Computed values

| Crystal | Theory | Remark | Phonon thermal conductivity at 300 K [W/m-K] |
|---|---|---|---|
| amorphous Co65B30Fe5 | r2SCAN | a learned potential made the glass; this method failed its lab check | 0.94 |
| amorphous Fe<sub>56</sub>Hf<sub>18</sub>Si<sub>16</sub>Ta<sub>10</sub> alloy | r2SCAN | a learned potential made the glass; this method failed its lab check | 0.48 |
| amorphous Co<sub>35</sub>Zr<sub>65</sub> alloy | r2SCAN | a learned potential made the glass; this method failed its lab check | 0.63 |
| amorphous B<sub>20</sub>Fe<sub>72</sub>Ta<sub>8</sub> alloy | r2SCAN | a learned potential made the glass; this method failed its lab check | 0.73 |
| amorphous Co<sub>63</sub>Fe<sub>11</sub>Ta<sub>12</sub>Zr<sub>14</sub> alloy | r2SCAN | a learned potential made the glass; some cells are partly ordered; this method failed its lab check | 0.67 |
| amorphous Fe<sub>75</sub>P<sub>18</sub>W<sub>7</sub> alloy | r2SCAN | a learned potential made the glass; this method failed its lab check | 0.76 |
| amorphous B<sub>12</sub>Co<sub>5</sub>Fe<sub>83</sub> alloy | r2SCAN | a learned potential made the glass; this method failed its lab check | 0.96 |
| amorphous Fe80B12Si8 | r2SCAN | a learned potential made the glass; this method failed its lab check | 0.90 |
| amorphous Fe<sub>63</sub>Nb<sub>8</sub>P<sub>15</sub>Ta<sub>14</sub> alloy | r2SCAN | a learned potential made the glass; this method failed its lab check | 0.61 |
| amorphous Co<sub>44</sub>Fe<sub>16</sub>P<sub>25</sub>Ta<sub>15</sub> alloy | r2SCAN | a learned potential made the glass; this method failed its lab check | 0.63 |
| amorphous Co<sub>25</sub>Cu<sub>18.8</sub>Nb<sub>18.8</sub>Ti<sub>18.8</sub>Zr<sub>18.8</sub> alloy | r2SCAN | a learned potential made the glass; this method failed its lab check | 0.71 |
| amorphous Co58B24Si18 | r2SCAN | a learned potential made the glass; this method failed its lab check | 0.87 |
| amorphous B<sub>6</sub>Co<sub>59</sub>Fe<sub>15</sub>Zr<sub>20</sub> alloy | r2SCAN | a learned potential made the glass; this method failed its lab check | 0.77 |
| amorphous B<sub>17</sub>Fe<sub>65</sub>P<sub>13</sub>Zr<sub>5</sub> alloy | r2SCAN | a learned potential made the glass; this method failed its lab check | 0.76 |
| amorphous B<sub>28</sub>Co<sub>60</sub>Ni<sub>12</sub> alloy | r2SCAN | a learned potential made the glass; this method failed its lab check | 0.93 |
| amorphous Ti28W28Co27N17 | r2SCAN | a learned potential made the glass; this method failed its lab check | 0.51 |
| amorphous Hf<sub>0.75</sub>Fe<sub>0.25</sub> alloy | r2SCAN | a learned potential made the glass; this method failed its lab check | 0.45 |
| amorphous Co<sub>16</sub>Fe<sub>69</sub>Sc<sub>15</sub> alloy | r2SCAN | a learned potential made the glass; some cells are partly ordered; this method failed its lab check | 0.88 |
| amorphous B<sub>11</sub>Co<sub>16</sub>Fe<sub>73</sub> alloy | r2SCAN | a learned potential made the glass; this method failed its lab check | 0.97 |
| amorphous Fe57Co21Ta12Cr10 | r2SCAN | a learned potential made the glass; this method failed its lab check | 0.73 |
| amorphous Co<sub>63</sub>Hf<sub>14</sub>Ni<sub>23</sub> alloy | r2SCAN | a learned potential made the glass; some cells are partly ordered; this method failed its lab check | 0.70 |
| amorphous Fe84B10Ni6 | r2SCAN | a learned potential made the glass; this method failed its lab check | 0.98 |
| amorphous Fe61Co16B12Si11 | r2SCAN | a learned potential made the glass; this method failed its lab check | 0.92 |
| amorphous Cu<sub>17</sub>Ni<sub>75</sub>Si<sub>8</sub> alloy | r2SCAN | a learned potential made the glass; some cells are partly ordered; this method failed its lab check | 1 |
| amorphous B<sub>16</sub>Fe<sub>65</sub>Ni<sub>19</sub> alloy | r2SCAN | a learned potential made the glass; this method failed its lab check | 0.93 |
| amorphous Co74B19C7 | r2SCAN | a learned potential made the glass; this method failed its lab check | 0.88 |
| amorphous B<sub>15</sub>Fe<sub>46</sub>Ni<sub>39</sub> alloy | r2SCAN | a learned potential made the glass; some cells are partly ordered; this method failed its lab check | 0.97 |
| amorphous Fe79P21 | r2SCAN | a learned potential made the glass; this method failed its lab check | 0.87 |
| amorphous Fe<sub>82</sub>P<sub>18</sub> alloy | r2SCAN | a learned potential made the glass; some cells are partly ordered; this method failed its lab check | 0.93 |
| amorphous Co<sub>27</sub>Fe<sub>44</sub>Nb<sub>12</sub>Ta<sub>17</sub> alloy | r2SCAN | a learned potential made the glass; this method failed its lab check | 0.63 |
| amorphous B<sub>23</sub>Fe<sub>64</sub>Mo<sub>13</sub> alloy | r2SCAN | a learned potential made the glass; this method failed its lab check | 0.80 |
| amorphous B<sub>17</sub>C<sub>5</sub>Co<sub>21</sub>Fe<sub>57</sub> alloy | r2SCAN | a learned potential made the glass; this method failed its lab check | 0.88 |